First-principles data

At the r2SCAN level, a bismuth-for-aluminum substitution in cubic Ga7AlAs8 (F-43m) (an ordered alloy) shows a shortest Bi–As bond length, q = 0 of 2.76 Å and a displacement of Bi from the lattice site in charge state 0 of 0.25 Å.
According to r2SCAN, Bi on B's site in cubic BAs (F-43m) has a shortest Bi–As bond length, q = +2 of 2.48 Å, a displacement of Bi from the lattice site in charge state +2 of 0.10 Å, a shortest Bi–As bond length, q = +1 of 2.52 Å, a displacement of Bi from the lattice site in charge state +1 of 0.20 Å, a shortest Bi–As bond length, q = 0 of 2.52 Å and a displacement of Bi from the lattice site in charge state 0 of 0.43 Å.